reaction Rh(EtCp)(chd)* + O* → Rh(cyclo[C(CHCH3)CHCHCHCH])(chd)* + OH* on Rh(211), chd: 1,3-cyclohexadiene / harmonic transition-state theory on r2SCAN+rVV10//rev-vdW-DF2 (remark: the same calculation in rev-vdW-DF2 missed its lab check on barriers; the slab's lower magnetic state isn't used) / common logarithm of the rate constant of the forward reaction in s⁻¹ per site, at 200 °C and unit coverages -15.2 / common logarithm of the rate constant of the forward reaction in s⁻¹ per site, at 300 °C and unit coverages -10.1 / common logarithm of the rate constant of the forward reaction in s⁻¹ per site, at 400 °C and unit coverages -6.6 / log10 of the reverse rate constant in s⁻¹ at 300 °C, per site at unit coverages -23.7
elementary step CCHC(O)CHCCHC* + * → CCHCCHCO* + CHC* on Ru(0001) / harmonic transition-state theory on optB88-vdW//rev-vdW-DF2 (remark: the same calculation in rev-vdW-DF2 missed its lab check on barriers) / log10(k1/s⁻¹), forward step, T = 200 °C 1.5 / log10(k1/s⁻¹), forward step, T = 300 °C 3.6 / log10(k1/s⁻¹), forward step, T = 400 °C 5.1 / log10 of the reverse rate constant in s⁻¹ at 300 °C, per site at unit coverages 3.8
CH₂C(CH)OH(ads) → CHC(CH)OH(ads) + H(ads) on the Ni(111) surface / harmonic transition-state theory on optB88-vdW//rev-vdW-DF2 (remark: the same calculation in rev-vdW-DF2 missed its lab check on barriers) / log10(k1/s⁻¹), forward step, T = 200 °C 8.8 / log10(k1/s⁻¹), forward step, T = 300 °C 9.6 / log10(k1/s⁻¹), forward step, T = 400 °C 10.2 / log10 of the reverse rate constant in s⁻¹ at 300 °C, per site at unit coverages 7.6
the reaction CHNH* → CNH* + H* on Mo/Si-terminated tetragonal MoSi2(110) / harmonic transition-state theory on r2SCAN+rVV10//rev-vdW-DF2 (remark: the same calculation in rev-vdW-DF2 missed its lab check on barriers; a much lower path may exist) / log10(k1/s⁻¹), forward step, T = 200 °C -1.7 / log10(k1/s⁻¹), forward step, T = 300 °C 1.4 / log10(k1/s⁻¹), forward step, T = 400 °C 3.5 / log10 of the reverse rate constant in s⁻¹ at 300 °C, per site at unit coverages 8.2
CCF(a) → CF(a) + C(a) on the iridium (111) surface / harmonic transition-state theory on optB88-vdW//rev-vdW-DF2 (remark: the same calculation in rev-vdW-DF2 missed its lab check on barriers; the saddle has no imaginary mode on a rigid slab; DFT didn't follow the whole path) / log10(k1/s⁻¹), forward step, T = 200 °C 6.9 / log10(k1/s⁻¹), forward step, T = 300 °C 7.9 / log10(k1/s⁻¹), forward step, T = 400 °C 8.6 / log10 of the reverse rate constant in s⁻¹ at 300 °C, per site at unit coverages -0.5
HCOOH(ads) → HCO(ads) + OH(ads) on F-covered Mo(110), initial F coverage 10.7 atoms nm⁻², surface cell area 1.12 nm² / harmonic transition-state theory on r2SCAN+rVV10//rev-vdW-DF2 (remark: the same calculation in rev-vdW-DF2 missed its lab check on clean surfaces' barriers; the layer rearranges into a higher form than its reference, and a lower one may exist; the layer has a lower arrangement that the search missed; the barrier may be too high, as the path starts above the reactants' lowest state) / log10(k1/s⁻¹), forward step, T = 200 °C 7.9 / log10(k1/s⁻¹), forward step, T = 300 °C 8.8 / log10(k1/s⁻¹), forward step, T = 400 °C 9.5 / log10 of the reverse rate constant in s⁻¹ at 300 °C, per site at unit coverages -6.6
reaction CoCp(CO)2* → Co(cyclo[CCHCHCHCH])(CO)2* + H* on Si-terminated CoSi2(111) precovered with 16.1 Si per nm², surface cell area 1.49 nm² / harmonic transition-state theory on rev-vdW-DF2 (remark: this method missed its lab check on clean surfaces' barriers; the barrier may be too high, as the path starts above the reactants' lowest state; the barrier may be too low, as DFT didn't follow the whole path; may be too fast, as any rise to the separated fragments isn't counted) / log10(k1/s⁻¹), forward step, T = 200 °C 5.5 / log10(k1/s⁻¹), forward step, T = 300 °C 6.9 / log10(k1/s⁻¹), forward step, T = 400 °C 7.9 / log10 of the probability of reaction per surface impingement from the gas at 300 °C -4.0
*SiCl₃N(C(CH₃)(NCH₃))(CH₃) → *SiCl₂N(C(CH₃)(NCH₃))(CH₃) + *Cl on RuSi(110) (CsCl type, Ru/Si-term.) / harmonic transition-state theory on rev-vdW-DF2 (remark: this method missed its lab check on barriers; an adsorbed state has a lower form, perhaps behind a barrier; a lower, chelated state may have been missed) / log10(k1/s⁻¹), forward step, T = 200 °C 5.3 / log10(k1/s⁻¹), forward step, T = 300 °C 6.5 / log10(k1/s⁻¹), forward step, T = 400 °C 7.3
reaction Al(CH3CH(CH2)CH3)2(Cp)* → Al(CH3CH(CH2)CH3)(Cp)* + CH3CH(CH2)CH3* on Al-terminated γ-TiAl(110) / harmonic transition-state theory on optB88-vdW//rev-vdW-DF2 (remark: the same calculation in rev-vdW-DF2 missed its lab check on barriers; the saddle has no imaginary mode on a rigid slab) / log10(k1/s⁻¹), forward step, T = 200 °C 12.0 / log10(k1/s⁻¹), forward step, T = 300 °C 12.1 / log10(k1/s⁻¹), forward step, T = 400 °C 12.2 / log10 of the reverse rate constant in s⁻¹ at 300 °C, per site at unit coverages 6.0 / log10 of the probability of reaction per surface impingement from the gas at 300 °C -0.1
dissociation of adsorbed AlHF₂ into adsorbed AlHF and F on the Al/Ni-terminated NiAl(110) surface / harmonic transition-state theory on rev-vdW-DF2 (remark: this method missed its lab check on barriers) / log10(k1/s⁻¹), forward step, T = 200 °C 3.9 / log10(k1/s⁻¹), forward step, T = 300 °C 5.6 / log10(k1/s⁻¹), forward step, T = 400 °C 6.7 / log10 of the reverse rate constant in s⁻¹ at 300 °C, per site at unit coverages 12.1 / log10 of the probability of reaction per surface impingement from the gas at 300 °C 0.0
elementary step AlHCl* + * → AlCl* + H* on Al₃Ta(110) with Al termination / harmonic transition-state theory on r2SCAN+rVV10//rev-vdW-DF2 (remark: the same calculation in rev-vdW-DF2 missed its lab check on barriers) / log10(k1/s⁻¹), forward step, T = 200 °C 5.5 / log10(k1/s⁻¹), forward step, T = 300 °C 6.9 / log10(k1/s⁻¹), forward step, T = 400 °C 7.9
reaction H2* → 2 H* on Si-terminated TiSi(210) (axes b < c < a) / harmonic transition-state theory on RPBE//rev-vdW-DF2 / log10(k1/s⁻¹), forward step, T = 200 °C 6.7 / log10(k1/s⁻¹), forward step, T = 300 °C 7.8 / log10(k1/s⁻¹), forward step, T = 400 °C 8.6 / log10 of the reverse rate constant in s⁻¹ at 300 °C, per site at unit coverages 8.0 / log10 of the probability of reaction per surface impingement from the gas at 300 °C -6.0
CH₃N(CH₃)CH₂CHN(CH₃)CH₃(ads) → CH₃N(CH₃)CH₂CN(CH₃)CH₃(ads) + H(ads) on the Co(0001) surface / harmonic transition-state theory on r2SCAN+rVV10//rev-vdW-DF2 (remark: the same calculation in rev-vdW-DF2 missed its lab check on barriers) / log10(k1/s⁻¹), forward step, T = 200 °C 7.7 / log10(k1/s⁻¹), forward step, T = 300 °C 8.6 / log10(k1/s⁻¹), forward step, T = 400 °C 9.3 / log10 of the reverse rate constant in s⁻¹ at 300 °C, per site at unit coverages 7.7
reaction MoF* → Mo* + F* on Mo/N-terminated β-Mo2N(001) / harmonic transition-state theory on optB88-vdW//rev-vdW-DF2 (remark: the same calculation in rev-vdW-DF2 missed its lab check on barriers) / log10(k1/s⁻¹), forward step, T = 200 °C 1.5 / log10(k1/s⁻¹), forward step, T = 300 °C 3.4 / log10(k1/s⁻¹), forward step, T = 400 °C 4.7 / log10 of the reverse rate constant in s⁻¹ at 300 °C, per site at unit coverages 9.3
reaction H2* → 2 H* on Si-terminated HfSi(210) (axes b < c < a) / harmonic transition-state theory on RPBE//rev-vdW-DF2 / log10(k1/s⁻¹), forward step, T = 200 °C 6.7 / log10(k1/s⁻¹), forward step, T = 300 °C 7.7 / log10(k1/s⁻¹), forward step, T = 400 °C 8.4 / log10 of the reverse rate constant in s⁻¹ at 300 °C, per site at unit coverages 8.2 / log10 of the probability of reaction per surface impingement from the gas at 300 °C -5.6
the reaction Ti(CH3CH(CH3)O)* + H* → Ti* + CH3CH(CH3)OH* on Si-terminated C49-TiSi2(021) (axes a < c < b) / harmonic transition-state theory on r2SCAN+rVV10//rev-vdW-DF2 (remark: the same calculation in rev-vdW-DF2 missed its lab check on barriers; only an estimate, as no saddle converged) / common logarithm of the rate constant of the forward reaction in s⁻¹ per site, at 200 °C and unit coverages -13.1 / common logarithm of the rate constant of the forward reaction in s⁻¹ per site, at 300 °C and unit coverages -8.5 / common logarithm of the rate constant of the forward reaction in s⁻¹ per site, at 400 °C and unit coverages -5.3 / log10 of the reverse rate constant in s⁻¹ at 300 °C, per site at unit coverages 10.0
reaction Sc(CH3NC(CH3)NCH2)* → Sc* + CH3NC(CH3)NCH2* on Sc/Si-terminated ScSi(010) (axes c < a < b) / harmonic transition-state theory on r2SCAN+rVV10//rev-vdW-DF2 (remark: the same calculation in rev-vdW-DF2 missed its lab check on barriers; the program warned about an electronic state) / log10(k1/s⁻¹), forward step, T = 200 °C -6.8 / log10(k1/s⁻¹), forward step, T = 300 °C -3.5 / log10(k1/s⁻¹), forward step, T = 400 °C -1.1 / log10 of the reverse rate constant in s⁻¹ at 300 °C, per site at unit coverages 9.3
SiH₂F₂(ads) → SiH₂F(ads) + F(ads) on the W(110) surface / harmonic transition-state theory on r2SCAN+rVV10//rev-vdW-DF2 (remark: the same calculation in rev-vdW-DF2 missed its lab check on barriers; it probably has a faster way to split) / log10(k1/s⁻¹), forward step, T = 200 °C 8.2 / log10(k1/s⁻¹), forward step, T = 300 °C 9.0 / log10(k1/s⁻¹), forward step, T = 400 °C 9.5 / log10 of the reverse rate constant in s⁻¹ at 300 °C, per site at unit coverages 9.7 / log10 of the probability of reaction per surface impingement from the gas at 300 °C 0.0
reaction C6H6* → cyclo[CCHCHCHCHCH]* + H* on Si-terminated tetragonal WSi2(112) / harmonic transition-state theory on RPBE//rev-vdW-DF2 (remark: the reactant is unbound in this method, so this means little) / log10(k1/s⁻¹), forward step, T = 200 °C 5.8 / log10(k1/s⁻¹), forward step, T = 300 °C 7.3 / log10(k1/s⁻¹), forward step, T = 400 °C 8.4
H₂* + O* → OH* + H* on the silicon-terminated (110) surface of Mo₃Si / harmonic transition-state theory on r2SCAN+rVV10//rev-vdW-DF2 (remark: the same calculation in rev-vdW-DF2 missed its lab check on barriers) / common logarithm of the rate constant of the forward reaction in s⁻¹ per site, at 200 °C and unit coverages 7.8 / common logarithm of the rate constant of the forward reaction in s⁻¹ per site, at 300 °C and unit coverages 8.6 / common logarithm of the rate constant of the forward reaction in s⁻¹ per site, at 400 °C and unit coverages 9.2 / log10 of the reverse rate constant in s⁻¹ at 300 °C, per site at unit coverages 9.2
elementary step CH₃CH₂CH₂CH₃* + * → CH₃CH₂CH₂CH₂* + H* on Al₃Ti(110) with Al termination / harmonic transition-state theory on rev-vdW-DF2 (remark: this method missed its lab check on barriers) / log10(k1/s⁻¹), forward step, T = 200 °C -3.9 / log10(k1/s⁻¹), forward step, T = 300 °C -1.2 / log10(k1/s⁻¹), forward step, T = 400 °C 0.8 / log10 of the reverse rate constant in s⁻¹ at 300 °C, per site at unit coverages 3.6 / log10 of the probability of reaction per surface impingement from the gas at 300 °C -13.8
dissociation of adsorbed CH₃CH₂CH₂CH into adsorbed CH₃CH₂CH₂C and H on the Co/Si-terminated CoSi(100) surface / harmonic transition-state theory on r2SCAN+rVV10//rev-vdW-DF2 (remark: the same calculation in rev-vdW-DF2 missed its lab check on barriers; the slab's lower magnetic state isn't used) / log10(k1/s⁻¹), forward step, T = 200 °C 6.2 / log10(k1/s⁻¹), forward step, T = 300 °C 7.5 / log10(k1/s⁻¹), forward step, T = 400 °C 8.3 / log10 of the reverse rate constant in s⁻¹ at 300 °C, per site at unit coverages 8.4
Ir(CH₂CCH₂)* → Ir* + CH₂CCH₂* on the Si-terminated IrSi(011) surface (b < a < c) / harmonic transition-state theory on rev-vdW-DF2 (remark: this method missed its lab check on barriers; DFT didn't follow the whole path) / log10(k1/s⁻¹), forward step, T = 200 °C 1.4 / log10(k1/s⁻¹), forward step, T = 300 °C 3.4 / log10(k1/s⁻¹), forward step, T = 400 °C 4.8 / log10 of the reverse rate constant in s⁻¹ at 300 °C, per site at unit coverages 8.7
the reaction BO* → B* + O* on Si-terminated TaSi2(10-12) / harmonic transition-state theory on r2SCAN+rVV10//rev-vdW-DF2 (remark: the same calculation in rev-vdW-DF2 missed its lab check on barriers) / log10(k1/s⁻¹), forward step, T = 200 °C 4.5 / log10(k1/s⁻¹), forward step, T = 300 °C 5.9 / log10(k1/s⁻¹), forward step, T = 400 °C 7.0